## clean GaAs(110), surface Ga atom (bonded to 3 As, and to Si of the adsorbate; 0.2 Å below the adsorbate-free surface's top heavy atom) beside the adsorbed product of the step Si2Cl6 → SiCl3* + SiCl3* (SiCl3 = trichlorosilyl), coverage 0.74 per nm²
r2SCAN ΔSCF on r2SCAN+rVV10 geometries results
remark: its lab check passed, but had no case like this; its calibration, in a metal, may not carry over; the product may have lower forms
BE(Ga 2p3/2) relative to E$_{vac}$ of the surface prior to adsorption (single-line experimental calibration): 1121.86 eV